{"formula": "CoCu2Ag", "sg": "P2/m, no. 10", "xc": "PBE", "mean distance from the Ag site to its 14 nearest neighbours [Å]": 2.813}